Simulation summary

r2SCAN run on Cr3CoMg2S8 (R-3m, rhombohedral) finished: formation energy = -1.1 eV per atom
r2SCAN run on Y3Ni2Cu9 (Immm) finished: formation energy = -0.2 eV per atom
r2SCAN run on Al2Co (Fd-3m, cubic) finished: formation energy = -0.4 eV per atom
r²SCAN+rVV10 run on InCa (I4/mmm, tetragonal) finished: formation energy = -0.6 eV per atom